Computed values

Calculations on the As_Se defect (site 4 of 5) in ordered PtS0.2SeTe0.8 (P3m1) (1 in 15) with HSE06+D3(BJ) yield a density of states within about 0.4 eV of the Fermi level of 0.245 states/eV per atom. With DFT-HSE06, we obtain for the Sc_Al^{×} defect in ScPt3Al2 (P63/mmc) (48-atom cell) a density of states within about 0.4 eV of the Fermi level of 0.197 states/eV per atom. Calculations on the Zr_Ti defect in TiRhCo4 (F-43m) (1 in 4) with DFT-r2SCAN (remark: doubtful) yield a density of states within about 0.4 eV of the Fermi level of 0.955 states/eV per atom, a spin polarisation near the Fermi level of -57.02 %, a net spin moment of the cell of 27.34 μB and a largest spin moment on one atom of 1.875 μB. With r²SCAN+D3(BJ)-ATM, we obtain for CaMg2Cu4 (I4/mmm) a density of states within about 0.4 eV of the Fermi level of 0.364 states/eV per atom.